| formula | system | functional | remark | result |
|---|---|---|---|---|
| Cu(111) clean surface | reaction F* + SiF3* → SiF4 (ligand's removal by a reducing agent's fragment; following SiF4 → SiF3* + F*; the grafted Si is bonded to two Cu of the surface), A = 0.88 nm² per surface cell | rev-vdW-DF2//r2SCAN+rVV10 | not checked against measurements; includes a rearrangement after desorption | energy of desorption of the gaseous product -0.91 eV |
| gaseous V(NtBu)F3 | name: (tert-butylimido)trifluorovanadium | binary-encounter-Bethe (BEB) theory on G0W0 levels//ωB97X-D3(BJ) | not checked against measurements | total cross section for ionization by electron impact at 12 eV 0.134 Å²; total cross section for ionization by electron impact at 15 eV 1.01 Å²; total cross section for ionization by electron impact at 20 eV 4.81 Å²; total cross section for ionization by electron impact at 30 eV 11.0 Å²; total cross section for ionization by electron impact at 50 eV 16.9 Å²; total cross section for ionization by electron impact at 70 eV 18.8 Å² |